Calculated properties

Within ωB97M-V//ωB97X-D3(BJ), gaseous InHBr (name: bromohydridoindium) is found to have an In 5p character of the vertically ionized orbital of 31 %, an In 5s character of the vertically ionized orbital of 30 %, a Br 4p character of the vertically ionized orbital of 17 %, a H 1s character of the vertically ionized orbital of 16 %, a proportion of the orbital losing an electron on vertical ionization that is not described by the free atoms' occupied shells of 7 % and an RMS radius of the orbital vacated by vertical ionization of 2.0 Å.